First-principles data

r2SCAN+rVV10 predicts that Cs2CuI2Br4 in I4/mmm has a valence band edge splitting ΔE_v between spin channels of 0.36 eV and a CBM offset between the two spin channels of 0.02 eV.
r²SCAN gives SrEuCl2F2 in #99 a valence band edge splitting ΔE_v between spin channels of 4.96 eV and a CBM offset between the two spin channels of 0.19 eV.
r²SCAN gives Eu2(CN2)Cl2 in #12 a valence band edge splitting ΔE_v between spin channels of 3.57 eV and a CBM offset between the two spin channels of 0.41 eV.
r2SCAN+rVV10 gives C10H12CuN8S2 in #14 a valence band edge splitting ΔE_v between spin channels of 0.04 eV and a CBM offset between the two spin channels of 2.29 eV.